compound; space group; method; remark; density of states within about 0.2 eV of the Fermi level [states/eV per atom]; spin polarisation near the Fermi level [%]; largest spin moment on one atom [μB]
PdCo₂PtIn₂; P3m1, no. 156; r²SCAN+rVV10; doubtful: the cells may differ in a second way, such as a distortion that only some of them made, so their differences needn't come from the stated change; 0.499; -29.14; 1.858